First-principles data

## pristine W(110) compared with an amorphous Si3N4 surface carrying 4.3 NH2 and 4.3 NH groups per nm², initial uptake of tetrakis(dimethylamido)molybdenum after the inhibitor acetylacetone (enol) (100 Pa; a full layer wherever it stays), precursor partial pressure 10 Pa
transition-state theory on optB88-vdW//r²SCAN+rVV10 (no better than guessing on published processes) results
remark: r2SCAN+rVV10 missed its lab check on sticking probabilities; first steps on ideal surfaces, not a film's selectivity; one patch of a glass that a learned potential made; the limits are for a further step that takes 1 s or no time; the reference surface relaxed to a lower form; the slab has a lower form; this approach missed its lab check on selectivity
minimum log10 ratio of the uptake rate on W(110) to that on Si3N4 at 150 °C: 37.9
minimum log10 ratio of the uptake rate on W(110) to that on Si3N4 at 250 °C: 30.0
minimum log10 ratio of the uptake rate on W(110) to that on Si3N4 at 350 °C: 24.7
upper limit of the common logarithm of the uptake rate on W(110) divided by that on Si3N4, 150 °C: 60.1
upper limit of the common logarithm of the uptake rate on W(110) divided by that on Si3N4, 250 °C: 47.9
upper limit of the common logarithm of the uptake rate on W(110) divided by that on Si3N4, 350 °C: 39.7